Computed values

Crystal & Symmetry & Case & Functional & Remark & Result & observed \\
\hline
ordered AlP$_{0.75}$As$_{0.25}$ & Pm, #6 & neutral phosphorus vacancy (site 1 of 3), vs. pure elements, 32 atoms/cell & DFT (LDA) & doubtful: it includes the strain energy of another functional's geometry & formation energy E$_{f}$ 4.5 eV & - \\
ordered In$_{0.5}$Ga$_{0.5}$P$_{0.5}$As$_{0.5}$ & R3m, #160 & neutral interstitial gallium, 28-atom host supercell & DFT-PBE & - & calculated largest E$_{g}$ near the Fermi energy 0.448 eV; calculated HOMO-LUMO gap 0.000 eV & - \\
ordered ScTa$_{0.5}$Nb$_{0.5}$O$_{4}$ & P2, #3 & scandium-site cadmium (site 1 of 2), 1 of 4 replaced & DFT-PBE & - & net magnetic moment of the simulation cell (spin only) 1 μB; largest local magnetic moment (spin contribution) 0.200 μB & - \\
theta-CuGa$_{2}$ & - & (001) face, film thickness 17.3 Å & PET-OMat-S (machine-learned potential) & - & surface energy 0.8 J/m^2 & - \\
RuRh$_{2}$CoAl$_{4}$ & P4mm, #99 & (110) face, film thickness 8.3 Å & DFT-r2SCAN & doubtful: it includes the strain energy of another functional's geometry & surface energy 2.3 J/m^2 & - \\
FeSi-type OsSi & P213 & Co substituting for Os, 6.25% Co & DFT-PBE & - & net magnetic moment of the simulation cell (spin only) 1.001 μB; largest local magnetic moment (spin contribution) 0.765 μB & - \\
RbLi2H3 & P-3m1 & - & DFT-PBE & - & calculated largest E$_{g}$ near the Fermi energy 2.450 eV; calculated HOMO-LUMO gap 2.450 eV & - \\
fcc silver & - & neutral carbon interstitial, 27-atom host supercell & DFT-PBE & doubtful: the k-mesh, or the interpolation on it, may be too coarse & density of states within about 0.4 eV of the Fermi energy 0.315 states/eV per atom & - \\
GeBiSbSe$_{4}$ & - & neutral antisite selenium on the antimony sublattice in a sheet, 28-atom host supercell & rev-vdW-DF2 & doubtful & net magnetic moment of the simulation cell (spin only) 0.313 μB; largest local magnetic moment (spin contribution) 0.036 μB & - \\
AlBNP & P-6m2 & O substituting for N, 1 in 12 & MACE-MPA-0 (machine-learned potential) & doubtful: it includes the strain energy of another functional's geometry & substitutional energy -3.1 eV & - \\
KO3Br & R3m & (11-20) surface, 15.1 Å film & DFT-HSE06 & - & calculated E$_{g}$^dir 5.639 eV & - \\
GaAlNAs & P3m1, #156 & (11$\bar{2}$0) face, film thickness 7.1 Å & DFT-PBE & doubtful: it includes the strain energy of another functional's geometry & surface energy 0.2 J/m^2 & - \\
ordered Ga$_{0.5}$Al$_{1.5}$O$_{3}$ & R$\bar{3}$, #148 & (11$\bar{2}$0) face, film thickness 4.8 Å & DFT-PBEsol & - & mean nearest-neighbour (NN) spacing 1.762 Å; vertical distance between the film's topmost and bottommost nuclei 4.111 Å; minimum atomic pair distance r$_{min}$ 1.698 Å & - \\
β-tin nitride & P6$_{3}$/m, #176 & (0001) face, film thickness 8.7 Å & DFT-HSE06 & - & calculated band gap 0.9 eV & bulk Sn3N4 (γ, spinel, Fd-3m): band gap 1.6 eV (direct, approximate) \\
Sn$_{3}$S$_{2}$Se$_{4}$ & Cm, #8 & - & MACE-MPA-0+D3(BJ) (machine-learned potential) & without LO-TO splitting & maximum zone-center phonon frequency (no LO-TO splitting) 291 1/cm & - \\
Pb4FeRuTa2O12 & I4/mmm & - & DFT-PBEsol & - & density of states within about 0.4 eV of the Fermi energy 0.183 states/eV per atom; spin polarization near the Fermi level -65.76 %; largest local magnetic moment (spin contribution) 3.502 μB & - \\
RuIrSi$_{2}$ & - & thin film exposing the (110) face, approximately 15 Å thick, with Ni on the outermost Ru sites & rev-vdW-DF2 & - & work function φ 5.1 eV & - \\
ordered Sc$_{0.5}$In$_{0.5}$N & R$\bar{3}$m, #166 & neutral indium vacancy, vs. pure elements, 28 atoms/cell & MACE-MPA-0 (machine-learned potential) & - & formation energy E$_{f}$ 0.9 eV & - \\
ordered Sn$_{0.5}$Ge$_{0.25}$Si$_{0.25}$ & R3m, #160 & (11$\bar{2}$0) face, H-terminated 4.3 Å slab & DFT-PBE & - & conduction band minimum below the vacuum level 3.3 eV & - \\
Be$_{3}$ZnS$_{2}$Se$_{2}$ & R3m, #160 & - & DFT-HSE06 & - & calculated E$_{g}$^dir 3.866 eV & - \\
LaNiSi & I4$_{1}$md, #109 & (110) face, film thickness 7.3 Å & DFT-r2SCAN & - & work function φ 3.4 eV & - \\
TiVGe4 & F222 & (110) surface, 8.5 Å film & optB88-vdW & - & calculated band gap 0.0 eV & - \\
ordered Mg$_{0.5}$Zn$_{0.5}$Se & P4/mmm, #123 & - & DFT-PBEsol & - & largest normal-mode wavenumber at the simulation cell's Brillouin-zone center 244.5 1/cm; mixing energy relative to MgSe and ZnSe in the Fm$\bar{3}$m structure 16.03 meV atom⁻¹ & - \\
MoAl5 & P-1 & Ge substituting for Al (next to 9 Al and 3 Mo), 1 in 30 & DFT-PBE & - & density of states within about 0.4 eV of the Fermi energy 0.287 states/eV per atom & - \\